formula & symmetry & case & method & result \\
\hline
NaTlBr4 & P212121 & - & r2SCAN+rVV10 & volume 31.5 Å³/atom \\
Mo$_{3}$Al$_{4}$B$_{2}$ & C2/m & - & r2SCAN meta-GGA & energy of formation -0.25 eV/atom \\
In$_{5}$BiSb$_{3}$As & R3m & - & r2SCAN+rVV10 & energy of formation -0.17 eV/atom \\
CH2ClF & P21 & - & rev-vdW-DF2 & energy of formation -0.64 eV/atom \\
TiW$_{2}$Ni & P2$_{1}$/m & - & r2SCAN meta-GGA & net moment 0.00 μB/atom \\
Ca$_{2}$SnS$_{4}$ & P$\bar{4}$ & wavelength: 589 & HSE06 hybrid DFT & refractive index at 589 nm on HSE06's bands 2.19; birefringence at 589 nm on HSE06's bands 0.128 \\
Ag$_{2}$FeGaTe$_{4}$ & P$\bar{4}$m2 & - & r2SCAN+rVV10 & largest atomic moment 3.42 μB; magnetisation 0.00 T; lead of parallel spins over the best other order -314 meV per magnetic atom \\
RuVO$_{5}$ & P2$_{1}$/c & - & r2SCAN+rVV10 & energy of formation -1.77 eV/atom \\
Ni$_{2}$FeNbO$_{6}$ & R3 & - & r2SCAN+U & largest atomic moment 3.91 μB; magnetisation 0.00 T; lead of parallel spins over the best other order -33 meV per magnetic atom \\
Sr$_{3}$La$_{2}$As$_{4}$ & P4$_{1}$2$_{1}$2 & - & r2SCAN meta-GGA & volume 29.8 Å³/atom \\
YRuVO$_{6}$ & P$\bar{1}$ & - & r2SCAN meta-GGA & density 4.93 g/cm³; energy above competing phases 129 meV/atom; cohesive energy 6.04 eV/atom \\
MnPtS$_{4}$ & Imma & - & r2SCAN meta-GGA & net moment 0.00 μB/atom \\
BaSnSb$_{2}$S$_{6}$ & P2$_{1}$/c & - & r2SCAN+rVV10 & energy of formation -0.85 eV/atom \\
Li$_{4}$NbO$_{5}$ & P$\bar{1}$ & start: HSE06 & DFT (HSE06) & band gap of the HSE06 run from which G0W0 starts 1.91 eV \\
CaSiAs$_{2}$ & I$\bar{4}$2d & - & r2SCAN meta-GGA & net moment 0.00 μB/atom \\
GaNbMoO7 & P21/c & - & r2SCAN+rVV10 & volume 11.2 Å³/atom \\
Fe$_{3}$Rh$_{4}$In & I4/mmm & - & r2SCAN meta-GGA & largest atomic moment 3.44 μB; magnetisation 1.38 T; size of the spin polarisation at Fermi level 73 %; lead of parallel spins over the best other order 31 meV per magnetic atom \\
alpha-Co$_{2}$P$_{2}$O$_{7}$ & - & - & r2SCAN+U & density 3.98 g/cm³; energy above competing phases -14 meV/atom \\
Ti4CrMnInSb & Pmm2 & - & r2SCAN meta-GGA & energy of formation -0.22 eV/atom \\
Ca$_{4}$NiIr$_{3}$O$_{14}$ & R$\bar{3}$m & - & r2SCAN meta-GGA & largest atomic moment 0.64 μB; magnetisation 0.22 T; size of the spin polarisation at Fermi level 14 % \\
Zn3InAlN4 & Pna21 & - & r2SCAN meta-GGA & net moment 0.00 μB/atom \\
Ag$_{2}$GaAlO$_{4}$ & P$\bar{3}$m1 & - & r2SCAN meta-GGA & calculated least direct gap 2.69 eV \\
Mn$_{3}$CoNi$_{4}$ & C2/m & - & r2SCAN meta-GGA & bulk modulus 155 GPa \\
ScRuSn$_{2}$ & Cmcm & - & r2SCAN meta-GGA & volume 23.8 Å³/atom \\